{"formula": "Y3Cu4Si4(011) slab", "sg": "Immm", "xc": "r²SCAN", "surface energy [J/m²]": 1.56}
{"formula": "Mg0.125Zn0.875O/Cd0.25Zn0.75O on In0.25Ga0.75N(0001)", "xc": "HSE06 with spin–orbit coupling", "electron barrier from the first layer into the second [eV]": -0.694, "calculated first layer's gap [eV]": 2.75, "calculated second layer's gap [eV]": 1.88}
{"formula": "Pt(110) (Fm-3m) on top of BiVO4(11-1) (C2/c)", "xc": "r2SCAN+rVV10", "shortest distance across [Å]": 2.03, "interface dipole [eV]": 0.805}
{"formula": "DyH2(111) (Fm-3m) on top of Nb3Ge(111) (Pm-3n)", "xc": "r2SCAN+rVV10", "work of separation [J/m²]": 2.49, "shortest distance across [Å]": 1.99, "contact potential [eV]": -0.991}